r2SCAN+rVV10 predicts that a C atom (in CHO; bonded to H and O, and to Ir of the surface) of reacted HCHO (split into CHO (on Ir) and H (on Ir)) on adsorbate-free Ir(111) (coverage 0.98 per nm²) (remark: other products may be lower) has a C–H bond length of 1.10 Å, a C–O bond length of 1.25 Å, a C–Ir(surf) bond length of 1.95 Å and a z coordinate relative to the highest non-hydrogen atom of the slab without adsorbate of 1.9 Å.
r2SCAN+rVV10 predicts that a C atom (in C2H6ClSi; bonded to 3 H and Si; one of 2 alike) of the adsorbed product of the step O-H* + SiMe3Cl → O-SiMe2Cl* + CH4 on (101) surface of α-cristobalite SiO2 with a single-silanol density of 4.9 nm⁻² (coverage 0.61 per nm²) (remark: the product may have lower forms) has a C–H bond length of 1.09 Å, a C–Si bond length of 1.84 Å and a z coordinate relative to the highest non-hydrogen atom of the slab without adsorbate of 1.6 Å.
r2SCAN+rVV10 gives a C atom (in C4H10Ga; bonded to 2 H, C and Ga; one of 2 alike) of reacted GaEt3 (split into C4H10FGa (with F from the slab, with no bond to the surface) and C2H5 (on Si)) on Si(100)-(2×1) with two F atoms per dimer, one at each end (coverage 0.85 per nm²) (remark: other products may be lower) a C–H bond length of 1.09 Å, a r(C-C) of 1.53 Å, a C–Ga bond length of 1.94 Å and a z coordinate relative to the highest non-hydrogen atom of the slab without adsorbate of 1.2 Å.
r2SCAN+rVV10 gives a C atom (bonded to 2 H and 2 C; C-C 1.52 Å) of gaseous butanal (isolated molecule) a C–H bond length of 1.09 Å.